| formula | case | functional | remark | Q_Bader of O (ground state) [e] | final-state Bader charge of O, including the core-hole charge [e] |
|---|---|---|---|---|---|
| monoclinic HfO2(-111) hydroxylated to 2.3 bridged and 2.3 terminal OH groups/nm² | surface O atom (bonded to Hf, and to Zr of the adsorbate; 0.3 Å above the adsorbate-free surface's top heavy atom) beside the adsorbed product of the step O-H* + O-Zr(C5H5)(NMe2)2* → (O)2Zr(C5H5)(NMe2)* + HNMe2 (earlier: ZrCp(NMe2)3 binds at O-H and loses NMe2 as HNMe2), surface coverage 0.76 nm⁻² | r2SCAN on r2SCAN+rVV10 geometries | the product may have lower forms | -1.21 | -0.74 |